Relaxed structures from a DFT study of the reaction WO2Cl2* → WO2Cl* + Cl* on Si-terminated tetragonal WSi2(112) precovered with 12.1 O per nm²

They can include metastable forms and reference structures, such as a clean host or a free molecule. Learned potentials proposed many of the starting structures, and made any amorphous part.

A slab (O15Si60W24), relaxed in rev-vdW-DF2 with the first 48 atoms held:
99
Lattice="12.8777 0 0 -3.2607 9.6582 0 0 0 25" pbc="T T F"
Si 3.079 3.092 6
Si 9.518 3.092 6
Si -0.154 6.311 6
Si 6.285 6.311 6
Si 3.051 9.531 6
Si 9.49 9.531 6
Si 5.51 2.3 6.67
Si 11.949 2.3 6.67
Si 2.276 5.519 6.67
Si 8.715 5.519 6.67
Si -0.957 8.739 6.67
Si 5.482 8.739 6.67
W 1.479 1.485 7.322
W 7.918 1.485 7.322
W 4.685 4.705 7.322
W 11.124 4.705 7.322
W 1.451 7.924 7.322
W 7.89 7.924 7.322
Si 3.887 0.671 7.973
Si 10.326 0.671 7.973
Si 0.654 3.89 7.973
Si 7.093 3.89 7.973
Si 3.86 7.109 7.973
Si 10.299 7.109 7.973
Si 3.085 3.098 8.643
Si 9.524 3.098 8.643
Si -0.148 6.317 8.643
Si 6.29 6.317 8.643
Si 3.057 9.537 8.643
Si 9.496 9.537 8.643
W 5.493 2.283 9.294
W 11.932 2.283 9.294
W 2.26 5.503 9.294
W 8.699 5.503 9.294
W -0.973 8.722 9.294
W 5.465 8.722 9.294
Si 1.462 1.468 9.946
Si 7.901 1.468 9.946
Si 4.668 4.688 9.946
Si 11.107 4.688 9.946
Si 1.435 7.907 9.946
Si 7.874 7.907 9.946
Si 3.893 0.676 10.616
Si 10.332 0.676 10.616
Si 0.66 3.896 10.616
Si 7.099 3.896 10.616
Si 3.866 7.115 10.616
Si 10.304 7.115 10.616
W 3.096 3.091 11.231
W 9.509 3.086 11.187
W -0.144 6.288 11.205
W 6.284 6.346 11.199
W 3.054 9.524 11.183
W 9.483 9.549 11.34
Si 11.799 2.367 11.928
Si 8.771 5.47 11.928
Si 5.488 2.333 12.02
Si 2.219 5.454 12.065
Si -0.963 8.678 12.064
Si 5.34 8.697 12.106
Si 7.935 1.558 12.497
Si 1.601 7.91 12.545
Si 7.77 8.091 12.522
Si 1.648 1.451 12.574
Si 4.858 4.726 12.552
Si 11.267 4.738 12.621
W 4.012 0.6 13.135
W 7.197 3.935 13.14
W 10.181 0.716 13.24
W 0.688 3.792 13.218
W 3.852 7.03 13.245
W 10.389 7.042 13.272
O 8.272 7.318 13.935
Si -0.375 1.403 14.074
O 5.861 0.722 14.499
O 9.156 3.837 14.554
Si 7.248 6.042 14.636
O -0.537 6.946 14.598
Si -2.392 9.109 14.693
Si 8.945 2.202 14.779
Si 3.582 2.336 14.755
Si 5.698 8.738 14.79
Si 6.308 2.372 14.942
O 2.348 3.432 14.982
Si 2.043 5.096 14.979
O 3.35 6.019 14.961
O 5.965 7.084 14.975
Si 0.187 8.52 14.961
Si 2.991 8.775 14.96
Si -0.375 5.304 15.121
Si 9.756 5.353 15.121
O 4.854 2.777 15.713
O 1.601 8.353 15.829
O 4.403 8.978 15.833
O -1.143 9.136 15.805
O 7.679 2.096 15.876
O 8.36 5.833 15.898
O 11.114 5.006 16.008
O 0.94 5.412 16.167
